Computed values

Crystal	Case	Method	Remark	Core-level Ga 2p3/2 binding energy (from the vacuum level of the adsorbate-free surface, calibrated to one measured line) [eV]
pristine GaAs(110)	surface Ga atom (bonded to 3 As, and to Cl of the adsorbate; 0.3 Å below the adsorbate-free surface's top heavy atom) beside reacted HCl (split into Cl (on Ga) and H (on As)), coverage 0.74 per nm²	PBEsol ΔSCF on r2SCAN+rVV10 geometries	its lab check passed, but had no case like this; its calibration, in a metal, may not carry over; other products may be lower	1121.42
non-crystalline InGaZnO$_{4}$ carrying 6.9 OH per nm² of surface	surface Ga atom (bonded to 4 O; 1.6 Å below the adsorbate-free surface's top heavy atom) beside the adsorbed product of the step O-ZnEt* + H2O → O-Zn(OH)* + C2H6 (earlier: ZnEt2 binds at O-H and loses Et as C2H6), coverage 0.86 per nm²	HSE06 ΔSCF on r2SCAN+rVV10 geometries	its lab check passed, but had no case like this; one small patch, and a learned potential made the glass; the surface is metastable, as it has a lower form; its calibration, in a metal, may not carry over; the product may have lower forms	1122.39